{"formula": "Sc6GaN6", "sg": "I4/mmm", "xc": "r²SCAN", "mass per unit volume [g/cm^3]": 4.57, "energy above the convex hull of competing phases [meV/atom]": 109, "atomisation energy per atom [eV per atom]": 6.18}
{"formula": "RaIrGa4", "sg": "Pmma", "case": "(102) surface", "xc": "r²SCAN", "remark": "perhaps lowered by a distortion", "surface energy [J/m^2]": 0.79}